Calculated properties

compound  method  remark  added surface stress [N/m]
fluorine on the Si(111) surface strained by +0.6%  VASP (PBE)  counted from the hydrogen-terminated face  -0.367
⅔ H + ⅓ Cl on the C face of 3C-SiC(111) at −0.5% strain  GGA-PBEsol  counted from the hydrogen-terminated face  0.0590